Simulation summary

wurtzite gallium nitride [P63mc, hexagonal], beryllium–manganese complex (Be_i–Mn_Ga), charge +2, spin 2, about Cs symmetry, nucleus: Ga with 4 N at 1.94 to 1.98 Å, 3.22 Å from the atom with the most spin
functional: HSE06
remark: the isotropic part lacks core polarization
gallium-69 contact hyperfine constant: 17.4 MHz
b(⁶⁹Ga) (axial hf term, A∥ = a + 2b): 0.83 MHz